First-principles data

Compound; Symmetry; System; Functional; Result
SiGe2; Pnnm, #58; -; r2SCAN+rVV10; mean density of states in a window of roughly ±0.2 eV centred on E_F 0.294 states/eV per atom
tungsten semicarbide; P-31m, #162; -; WC; mean density of states in a window of roughly ±0.2 eV centred on E_F 0.575 states/eV per atom
Heusler ScPd2Sn; Fm-3m, #225; -; DFT (r2SCAN); "mean density of states in a window of roughly ±0.2 eV centred on E_F 0.448 states/eV per atom; average v_F 5.339 10⁵ m/s; Drude plasma energy ħω_p averaged over directions 4.534 eV; ρ_0λ averaged over transport directions 13.92 10⁻¹⁶ Ω m²"
Ca3Ag2Ga; P4/mmm, #123; -; rMS-RPBEl; mean density of states in a window of roughly ±0.2 eV centred on E_F 0.615 states/eV per atom
ZrTiSe2Te2; P3m1; +0.5% uniaxial strain along [11-20]; DFT-LDA; mean density of states in a window of roughly ±0.2 eV centred on E_F 0.349 states/eV per atom
La3CoSn; Pm-3m, #221; under biaxial strain of +1.6% in the (111) plane, other dimensions fixed; r2SCAN+rVV10; mean density of states in a window of roughly ±0.2 eV centred on E_F 0.696 states/eV per atom
rhombohedral nickel carbide; -; +2.4% (0001) biaxial strain; MS0; "mean density of states in a window of roughly ±0.2 eV centred on E_F 0.600 states/eV per atom; strain energy 9.238 meV atom⁻¹; mean in-plane stress (negative in compression) 6.355 GPa"
IrCoCu2Al4; Cmm2; -; r2SCAN+SOC; mean density of states in a window of roughly ±0.2 eV centred on E_F 0.088 states/eV per atom
TiNb6Ga; Amm2, #38; -; HSE03+SOC; mean density of states in a window of roughly ±0.2 eV centred on E_F 0.969 states/eV per atom
NbZn2Al3; P4/mmm, #123; -; DFT-LDA; mean density of states in a window of roughly ±0.2 eV centred on E_F 0.335 states/eV per atom
NbV2C2; R-3m, #166; -; hybrid DFT (HSE06); "mean density of states in a window of roughly ±0.2 eV centred on E_F 0.360 states/eV per atom; G_Hill 147.6 GPa; Hill-averaged Young's modulus 373.5 GPa; elastic constant C11 518.8 GPa; elastic constant C12 125.5 GPa; elastic constant C13 155.7 GPa"
palladium(II) selenide; P42/mmc, #131; at a pressure of 6 GPa; DFT (PBEsol); "mean density of states in a window of roughly ±0.2 eV centred on E_F 0.284 states/eV per atom; average v_F 2.957 10⁵ m/s; Drude plasma energy ħω_p averaged over directions 1.852 eV; ħω_p,ab 1.611 eV; intraband plasma frequency ω_p (E ∥ c) 2.258 eV; ρ_0λ averaged over transport directions 51.67 10⁻¹⁶ Ω m²"
Ti2Ir2NiCuAl2; P-4m2, #115; -; DFT-LDA; mean density of states in a window of roughly ±0.2 eV centred on E_F 0.785 states/eV per atom
SrCuRuGe2; I-4m2, #119; -; HISS; mean density of states in a window of roughly ±0.2 eV centred on E_F 0.467 states/eV per atom
Au4AgSn3; Pmm2, #25; under uniaxial strain of +2% in the [001] direction; hybrid DFT (HSE06); "mean density of states in a window of roughly ±0.2 eV centred on E_F 0.337 states/eV per atom; strain energy 1.552 meV atom⁻¹; longitudinal stress in uniaxial tension (+) or compression (−) 1.048 GPa"
antiperovskite Sc3InN; Pm-3m; -; AM05; mean density of states in a window of roughly ±0.2 eV centred on E_F 0.464 states/eV per atom
TiMoZn4; P4/mmm, #123; -; r2SCAN+SOC; mean density of states in a window of roughly ±0.2 eV centred on E_F 0.392 states/eV per atom
HfRu2B2; I4/mmm; at 12 GPa; DFT (PBEsol); mean density of states in a window of roughly ±0.2 eV centred on E_F 0.590 states/eV per atom
Nb4C3N; P4/mmm, #123; -; rSCAN; mean density of states in a window of roughly ±0.2 eV centred on E_F 0.386 states/eV per atom
Pd2RhAl; P4/mmm, #123; -; HISS; "mean density of states in a window of roughly ±0.2 eV centred on E_F 0.628 states/eV per atom; average v_F 5.252 10⁵ m/s; G_Hill 62.06 GPa; Hill-averaged Young's modulus 168.9 GPa; elastic constant C11 244.8 GPa; elastic constant C12 188.0 GPa"
IrSnTe4; C2/m, #12; +4.5% strain along [001], no Poisson relaxation; DFT (r2SCAN); "mean density of states in a window of roughly ±0.2 eV centred on E_F 0.462 states/eV per atom; strain energy 19.84 meV atom⁻¹; longitudinal stress in uniaxial tension (+) or compression (−) 4.713 GPa"
BAl3P3Sb; Pmm2; -; DFT (r2SCAN); mean density of states in a window of roughly ±0.2 eV centred on E_F 0.074 states/eV per atom
TaNi2; Immm, #71; -; r2SCAN-L; "mean density of states in a window of roughly ±0.2 eV centred on E_F 0.430 states/eV per atom; average v_F 4.183 10⁵ m/s"
TiTa4; R-3m, #166; -3.6% (0001) biaxial strain; DFT (PBEsol); "mean density of states in a window of roughly ±0.2 eV centred on E_F 1.560 states/eV per atom; strain energy 42.14 meV atom⁻¹; mean in-plane stress (negative in compression) -10.46 GPa"